Computed values

[r²SCAN+rVV10] chlorinated m-HfO₂(1̄11) with 9.2 Cl/nm², ligand transfer Cl* + Zn(C2H5)2 → C2H5* + ZnCl(C2H5), which hands C2H5 to a top Hf atom (originally bonded to 4 O and 3 Cl), simulation cell with a 1.31 nm² cross-section parallel to the surface (remark: includes the strain of a crowded layer; the saddle covers only part of the step): r(C-Hf) at the TS, bond formed = 2.45 Å, r(Zn-Cl) at the TS, bond formed = 3.39 Å, r(Zn-C) at the TS, bond broken = 2.54 Å, lower bound on the imaginary frequency of the transition state = 41 1/cm